Computed values

Crystal & Space group & System & Method & Remark & Substitutional energy [eV] \\
\hline
phenacite-type Ge$_{3}$N$_{4}$ & - & $\mathrm{Al_{Ge}}$ defect, substituted fraction x = 1/12 & PBE & - & -1.31 \\
Ni$_{2}$SiO$_{4}$ spinel & - & $\mathrm{Ge_{Si}}$ defect, substituted fraction x = 1/4 & PBEsol & - & 2.97 \\
antifluorite Mg$_{2}$Ge & - & $\mathrm{Sn_{Ge}}$ defect, substituted fraction x = 1/16 & PBEsol & - & 0.35 \\
ordered ZnS$_{0.5}$Se$_{0.5}$ & R3m & $\mathrm{Bi_{S}}$ defect (site 2 of 2), substituted fraction x = 1/8 & AM05 & doubtful: it includes the strain energy of another functional's geometry & 3.58 \\
ordered Ta$_{0.8}$Nb$_{0.2}$C & C2/m & $\mathrm{W_{Ta}}$ defect (site 2 of 2), substituted fraction x = 1/12 & PBEsol & - & 1.68 \\
LaNi2SnSi & I4mm & Ga substituting for Si, 1 in 5 & PBEsol & doubtful: it includes the strain energy of another functional's geometry & 0.52 \\
A15 Nb$_{3}$Pt & Pm$\bar{3}$n & $\mathrm{Zr_{Nb}}$ defect, substituted fraction x = 1/24 & PBE & doubtful: it includes the strain energy of another functional's geometry & -0.30 \\
ZnSnF$_{6}$ & Pm & $\mathrm{Pb_{Sn}}$ defect, substituted fraction x = 1/4 & PET-OMat-S (machine-learned potential) & - & 2.64 \\
ZrWCO & R3m & $\mathrm{Ti_{Zr}}$ defect, substituted fraction x = 1/7 & PET-MAD-S 1.6 (machine-learned potential) & - & -0.22 \\
PtPdNi$_{2}$Si$_{4}$ & Pm & $\mathrm{Co_{Pt}}$ defect, substituted fraction x = 1/4 & PBE & - & 0.10 \\
Hf$_{5}$GaSn$_{3}$ & P6$_{3}$/mcm & $\mathrm{Ti_{Hf}}$ defect (8-fold site), substituted fraction x = 1/20 & PBE & doubtful: it includes the strain energy of another functional's geometry & 0.03 \\
La2Zn17 & R-3m & Ca substituting for La, 1 in 4 & PET-MAD-S 1.6 (machine-learned potential) & - & 0.74 \\
ε-GaTe & P-6m2 & Ge substituting for Ga (site 1 of 2), 1 in 16 & PBE+D3(BJ) & - & 1.20 \\
ordered HfS$_{0.5}$Se$_{1.5}$ & P$\bar{3}$m1 & $\mathrm{P_{S}}$ defect, substituted fraction x = 1/6 & r2SCAN+D3(BJ) & - & 2.79 \\
2H-MoS2 & P63/mmc & W substituting for Mo, under +1.5% of biaxial strain in the (0001) plane, 1 in 8 & vdW-DF2 & doubtful: it relaxed to a cell whose proportions differ from the given one's by over 8% & 0.23 \\
TaNbCN & R3m & $\mathrm{Sb_{Nb}}$ defect, substituted fraction x = 1/7 & PBE & - & 5.71 \\